Computed values

the reaction Pt(CH3)2(CO)2* + H* → Pt(CH3)(CO)2* + CH4* on Si-terminated PtSi(011) (axes b < a < c) was studied in RPBE//rev-vdW-DF2 (remark: this method puts whole depositions too far uphill), where its reaction energy with each species adsorbed separately equals -0.61 eV.

Within LAK on r2SCAN geometries, heavily doped InP (F-43m) with 3.7% substitution of P by Si ([Si] = 7.3×10²⁰ cm⁻³) (ordered neutral dopants, r2SCAN+rVV10 lattice parameters of the pristine host, spin-orbit coupling neglected) (remark: not checked against measurements) is found to have a VBM position above EF in the charged, jellium-compensated undoped cell with the same hole count of 0.184 eV.

Within r2SCAN meta-GGA, a Ga atom (neighbours O at 1.92, 1.93, 2.03 and 2.15 Å; H at 1.59 Å; nearest metal Zn at 2.95 Å; 1.59 Å from the defect) at an O vacancy holding two H (charge 0; as two H on metals; the missing O was bonded to 2 Ga and 1 Zn; nearest metals Ga at 1.9 Å, Zn at 2.1 Å, Ga at 2.2 Å, In at 3.4 Å and Ga at 3.7 Å) in amorphous InGaZnO4 of low density (5.24 g/cm³) (remark: not checked against measurements; a learned potential made the glass; with the core hole its sign may differ) is found to have a Ga 1s BE shift (initial state only) vs. mean Ga BE of the defect-free film of 0.57 eV and a Ga 1s binding energy shift in the initial-state approximation, relative to the same atom without the defect of 0.11 eV.

Si_Hf in m-HfO2 (C1-symmetric defect with net charge -1) was studied in RPBE at r2SCAN's lattice, where its average distance between the defect Si atom and 3 neighboring O atoms equals 1.705 Å.

Within transition-state theory with Eckart tunneling on ωB97M-V//ωB97X-D3(BJ), the vapor-phase conversion of WCl6 to W(N(CH3)2)Cl5 by ligand exchange with SiH3N(CH3)2 (byproduct SiH3Cl) (remark: not checked against measurements; part of the path wasn't followed, so the barrier may be higher) is found to have a log10 of the high-pressure-limit rate constant (cm³ molecule⁻¹ s⁻¹) at 100 °C of -28.3, a log10 of the high-pressure-limit rate constant (cm³ molecule⁻¹ s⁻¹) at 200 °C of -25.7, a log10 of the high-pressure-limit rate constant (cm³ molecule⁻¹ s⁻¹) at 300 °C of -24.0 and a log10 of the high-pressure-limit rate constant (cm³ molecule⁻¹ s⁻¹) at 400 °C of -22.7.

Within transition-state theory on r2SCAN+rVV10, the reaction MoOCl4 → MoOCl3* + Cl* (opening one of the surface's Si-O bonds) on a-SiO2 with a Si-CH3 coverage of 4.1 nm⁻² (surface cell area 1.45 nm², p = 10 Pa) (remark: this method missed its lab check on sticking probabilities; a higher saddle may lie on the way; may include the release of crowding strain; one patch of a glass that a learned potential made; the product can fall back, so it assumes a further step that takes 1 s; the slab may have a lower form; with estimated vibrations) is found to have a log10 of the net rate per site in s⁻¹ at 150 °C, ignoring competing reactions of -18.6, a log10 of the net rate per site in s⁻¹ at 250 °C, ignoring competing reactions of -17.6, a log10 of the net rate per site in s⁻¹ at 350 °C, ignoring competing reactions of -16.9 and a log10 of the net rate per site in s⁻¹ at 450 °C, ignoring competing reactions of -16.4.

Within HSE06 + a hydrogenic model with r2SCAN's band mass, Cu_i in ordered InAs0.25P0.75 [P-43m] (alloy with an ordered atomic arrangement) (remark: a lower state may be missing; less sure for a partly filled d or f shell; this method missed its lab check) is found to have a (1+/0) thermodynamic transition level above the valence band edge of 1.15 eV and a (1+/0) thermodynamic transition level below the conduction band edge of 0.00 eV.

The reaction Hf(NEtMe)4 → Hf(NEtMe)3* + NEtMe* (Hf(NEtMe)4 = tetrakis(ethylmethylamido)hafnium) at a full inhibitor layer of butanal (bound by butanal → C4H7O* + ½ H2; 3.8 per nm²), less one molecule per cell, on bare Ru(0001) surface (slab cell with a surface area of 1.57 nm²) was studied in r2SCAN+rVV10, where its transition-state Bader charge of the reacting Ru atom equals 0.21 e, its transition-state Bader charge of the reacting Hf atom equals 2.46 e and its transition-state Bader charge of the reacting N atom equals -1.08 e.

the gas-phase ion-pair formation e⁻ + Ru(CO)3(CNMe) → Ru(CO)3⁺ + CNMe⁻ (as loosely held pieces) + e⁻ (CNMe: methyl isocyanide) was studied in r2SCAN-D4//ωB97X-D3(BJ) (remark: not checked against measurements), where its minimum energy thermochemically required for the reaction at 0 K equals 9.92 eV.

Within r2SCAN+rVV10//rev-vdW-DF2, the decomposition of adsorbed Mo(NH)Br to adsorbed MoBr and NH over the Mo/N-terminated (001) surface of β-Mo2N (remark: this method puts whole depositions too far uphill) is found to have a reaction energy with each species adsorbed separately of 0.66 eV.

rutile TiO2 ((111) film strained 50% of the way to the lattice of SnO2, space group Cc, the ideal rutile cell's axes a ≤ b) was studied in DFT (PBEsol) (remark: the same calculation in PBEsol on the r2SCAN+rVV10 structure missed its lab check), where its electronic contribution to the permittivity along a equals 6.80, its ε∞ along b equals 6.80 and its c-axis electronic dielectric constant equals 8.41.

Within rev-vdW-DF2//r2SCAN+rVV10, the reaction SiH4(g) → SiH3* + H* (dissociative adsorption) at the two atoms of one dimer (bare Ge and bare Ge) on clean Si0.5Ge0.5(001)-(2×1) surface of a layer commensurate with the silicon lattice (−2.0% in-plane strain) (lateral cell area of 2.36 nm²) (remark: r2SCAN+rVV10 missed its lab check on barriers; one random arrangement of the alloy) is found to have an activation energy with respect to the adsorbed reactant of 0.72 eV, a TS energy vs. separated reactants of 0.45 eV, a ΔE‡_rev of 1.62 eV and an overall barrier height, largest energy difference between any state and a later, higher one of 0.72 eV.

O vacancy near the amorphous SiO2/amorphous InGaZnO4 interface (model 2) (2.3 Å from interface 1 in a-InGaZnO4, coordinated by 1 Ga, 1 In and 1 Zn) was studied in HSE06 hybrid DFT (remark: one site in one model), where its net magnetic moment (spin only) in charge state +1 equals 1 μB, its closest Zn···In approach across the vacancy at charge state +1 equals 2.95 Å and its largest Hirshfeld atomic magnetic moment, on In, in charge state +1 equals 0.28 μB.

Within PBEsol + Kubo-Greenwood, randomly distributed substitutional Si on Co sites in Co [P63/mmc] (12.0 per 100 host sites, ferromagnetic initial configuration, static lattice, directionally averaged, two-current model) (remark: not checked against measurements; spin mixing could raise it) is found to have a residual (zero-temperature) resistivity of 44.8 μΩ cm and a specific residual resistivity of the defects ρ0/c of 3.7 μΩ cm per % of sites.

A Ga atom (bonded to 4 O at 1.80 to 2.00 Å) in amorphous In-Ga-Zn oxide (In:Ga:Zn = 1:4:1) (defect-free, quenched sample 2) was studied in LAK on r2SCAN geometries (remark: such values missed their lab check; a learned potential made the glass; the sign means little, as η is near 1), where its quadrupole interaction constant C_Q of the ⁷¹Ga nucleus equals -25.6 MHz.

Within r2SCAN meta-GGA, sphalerite-type GaN with Sc occupying 50% of the cation sublattice (relaxed lattice parameters and positions (zero stress), one Ga24Sc24N48 SQS, no configurational averaging) (remark: not checked against measurements) is found to have an energy relative to the wurtzite phase of 57.9 meV per formula unit.